Ti2MnAu in No. 123 by DFT (r2SCAN) -> mean Bader charge (Ti) 1.11 e, mean Bader charge (Mn) -0.87 e, mean Bader charge (Au) -1.36 e
SrAu2SnGe in P4/nmm by DFT (r2SCAN) -> mean Bader charge (Sr) 1.45 e, mean Bader charge (Au) -0.90 e, mean Bader charge (Sn) 0.24 e, mean Bader charge (Ge) 0.11 e
Sr2RhPdAl4 in Amm2 by DFT (r2SCAN) -> mean Bader charge (Sr) 1.34 e, mean Bader charge (Rh) -3.59 e, mean Bader charge (Pd) -3.00 e, mean Bader charge (Al) 0.98 e
CsRb2Mo3F12 in R-3m by r2SCAN+U -> mean Bader charge (Cs) 0.92 e, mean Bader charge (Rb) 0.94 e, mean Bader charge (Mo) 2.18 e, mean Bader charge (F) -0.78 e
Ca3CoAl4O10 in No. 29 by r2SCAN+U -> mean Bader charge (Ca) 1.62 e, mean Bader charge (Co) 1.29 e, mean Bader charge (Al) 2.56 e, mean Bader charge (O) -1.64 e
TiSeS in No. 10 by r2SCAN+rVV10 -> mean Bader charge (Ti) 1.78 e, mean Bader charge (Se) -0.81 e, mean Bader charge (S) -0.97 e
TlTaS3 in No. 62 by DFT (r2SCAN) -> mean Bader charge (Tl) 0.69 e, mean Bader charge (Ta) 2.18 e, mean Bader charge (S) -0.96 e
Fe2Rh4Ir3 in No. 12 by DFT (r2SCAN) -> mean Bader charge (Fe) 0.79 e, mean Bader charge (Rh) -0.14 e, mean Bader charge (Ir) -0.34 e
V6Mo5Pt in Immm by DFT (r2SCAN) -> mean Bader charge (V) 0.77 e, mean Bader charge (Mo) -0.55 e, mean Bader charge (Pt) -1.87 e
CsAgH2 in No. 122 by DFT (r2SCAN) -> mean Bader charge (Cs) 0.76 e, mean Bader charge (Ag) 0.02 e, mean Bader charge (H) -0.39 e
La2Nb3Si4 in No. 14 by DFT (r2SCAN) -> mean Bader charge (La) 1.28 e, mean Bader charge (Nb) 0.78 e, mean Bader charge (Si) -1.22 e
Co2PdPt8 in No. 12 by DFT (r2SCAN) -> mean Bader charge (Co) 0.72 e, mean Bader charge (Pd) 0.14 e, mean Bader charge (Pt) -0.20 e
CuInCr4S8 in F-43m by DFT (r2SCAN) -> mean Bader charge (Cu) 0.59 e, mean Bader charge (In) 1.37 e, mean Bader charge (Cr) 1.41 e, mean Bader charge (S) -0.95 e
Sr2NiRhO6 in No. 14 by r2SCAN+U -> mean Bader charge (Sr) 1.64 e, mean Bader charge (Ni) 1.41 e, mean Bader charge (Rh) 1.96 e, mean Bader charge (O) -1.11 e
HfTiAl in P63/mmc by DFT (r2SCAN) -> mean Bader charge (Hf) 0.54 e, mean Bader charge (Ti) 0.70 e, mean Bader charge (Al) -1.23 e
Y3RuN in No. 63 by DFT (r2SCAN) -> mean Bader charge (Y) 1.46 e, mean Bader charge (Ru) -2.39 e, mean Bader charge (N) -2.00 e